Calculated properties

| compound | system | functional | remark | result |
|---|---|---|---|---|
| H2 dissociation (H2* → 2 H*) on Mo(321) with 2.4 preadsorbed acac ligands per nm² | 1.67 nm² cell, acac: acetylacetonate | r2SCAN+rVV10//rev-vdW-DF2 | the same calculation in rev-vdW-DF2 missed its lab check on clean surfaces' barriers | reverse activation barrier from the separately adsorbed products 1.37 eV; energy of the transition state relative to the gas-phase reactant -0.43 eV |
| elementary step Si2H6* → SiH3SiH2* + H* on Si-covered Ru(10-15) with 5.9 preadsorbed Si atoms per nm² | A = 1.35 nm² | rev-vdW-DF2 | this method missed its lab check on clean surfaces' barriers; an adsorbate has partly split | reverse activation barrier from the separately adsorbed products 1.08 eV |
| the reaction Si2H6* → 2 SiH3* on Co/Si-terminated CoSi(100) precovered with 3.4 CH2CHCH2 per nm² | 1.17 nm² cell | r2SCAN+rVV10//rev-vdW-DF2 | the same calculation in rev-vdW-DF2 missed its lab check on clean surfaces' barriers; the layer rearranges into a higher form than its reference, and a lower one may exist; only an estimate, as no saddle converged; the slab's lower magnetic state isn't used | reverse activation barrier from the separately adsorbed products 1.21 eV; energy of the transition state relative to the gas-phase reactant -1.10 eV; energy of the transition state less that on the clean surface, both relative to the gas 0.96 eV |